Formula & System & Functional & Bader charge of N (ground state) [e] & Change in the Bader charge of N (from the perfect crystal) [e] \\
\hline
GaN & Be-F pair (Be_Ga–Fᵢ), charge 0, atom: N with 1 F at 1.54 Å and 3 Ga at 1.94 to 2.00 Å, 1.5 Å from the defect & r2SCAN & -0.82 & 0.79 \\